Task: estimate the PBEsol result for the (100) facet of V4Pd (#69) (7.7 Å film).
Answer: average nearest-neighbour interatomic distance 2.428 angstrom, extent of the slab's atomic coordinates along the surface normal 6.582 angstrom and closest atom–atom distance 2.339 angstrom

Q: What does HSE06 give for the (100) facet of Sr4PbSe5 (#87) (9.8 Å film)?
A: The average nearest-neighbour interatomic distance is 2.990 angstrom, the extent of the slab's atomic coordinates along the surface normal is 8.904 angstrom and the closest atom–atom distance is 2.860 angstrom.

Task: estimate the HSE06 result for the (110) facet of TlCu3Se2 (#12) (11.1 Å film).
Answer: average nearest-neighbour interatomic distance 2.511 angstrom, extent of the slab's atomic coordinates along the surface normal 11.06 angstrom and closest atom–atom distance 2.274 angstrom

Task: estimate the r²SCAN result for the (110) surface of MgNi2Al (P4/mmm) (4.1 Å film).
Answer: average nearest-neighbour interatomic distance 2.469 angstrom, extent of the slab's atomic coordinates along the surface normal 2.492 angstrom and closest atom–atom distance 2.402 angstrom

Task: estimate the HSE06 result for the (001) facet of RbBeI3 (#12) (6.0 Å film).
Answer: average nearest-neighbour interatomic distance 2.655 angstrom, extent of the slab's atomic coordinates along the surface normal 3.075 angstrom and closest atom–atom distance 2.370 angstrom

Task: estimate the r²SCAN result for the (100) facet of Ti2RhSi2 (#12) (8.6 Å film).
Answer: average nearest-neighbour interatomic distance 2.455 angstrom, extent of the slab's atomic coordinates along the surface normal 7.784 angstrom and closest atom–atom distance 2.331 angstrom

Task: estimate the r²SCAN result for the (010) facet of Sc2CuGe2 (#12) (6.0 Å film).
Answer: average nearest-neighbour interatomic distance 2.565 angstrom, extent of the slab's atomic coordinates along the surface normal 4.603 angstrom and closest atom–atom distance 2.360 angstrom

Q: What does HSE06 give for the (110) facet of ordered Ba0.25Sr0.75S (#123) (12.2 Å film)?
A: The average nearest-neighbour interatomic distance is 2.995 angstrom, the extent of the slab's atomic coordinates along the surface normal is 9.511 angstrom and the closest atom–atom distance is 2.942 angstrom.

Task: estimate the r²SCAN result for the (001) facet of Hf2Mo2C3 (#12) (5.2 Å film).
Answer: average nearest-neighbour interatomic distance 2.091 angstrom, extent of the slab's atomic coordinates along the surface normal 3.335 angstrom and closest atom–atom distance 1.968 angstrom

Q: What does PBEsol give for a thin film exposing the (110) face of Zr5In3 (about 8 Å thick ({101} on the underlying tetragonal axes), with Ga for the outermost In)?
A: The average nearest-neighbour interatomic distance is 2.984 angstrom, the vertical height h between the lowest and highest atoms is 5.223 angstrom and the first-neighbor distance from a substitutional site to the film's host atoms is 2.961 angstrom.

Task: estimate the rVV10 result for a 2D sheet of Nb3VTe8 (#166) (2 layers) (remark: not the ground state).
Answer: average nearest-neighbour interatomic distance 2.802 angstrom, vertical height h between the lowest and highest atoms 10.79 angstrom and average interlayer distance d 7.064 angstrom

Task: estimate the r²SCAN result for the (101) facet of Hf5AlPb2 (#140) (12.3 Å film).
Answer: average nearest-neighbour interatomic distance 2.867 angstrom, extent of the slab's atomic coordinates along the surface normal 11.12 angstrom and closest atom–atom distance 2.753 angstrom